{"compound": "low-density amorphous InGaZnO4 (4.75 g/cm³)", "system": "O atom (bonded to 2 Ga and 1 Zn; 3.32 Å from the defect) at an O vacancy holding two H (charge 0; as two H on metals; the missing O was bonded to 2 In and 1 Zn; nearest metals In at 2.1 Å, In at 2.5 Å, Zn at 2.5 Å, Zn at 2.6 Å and Zn at 3.7 Å)", "method": "HSE06 on r2SCAN geometries", "remark": "such values missed their lab check; a learned potential made the glass", "¹⁷O NMR quadrupolar coupling parameter C_Q [MHz]": 4.98}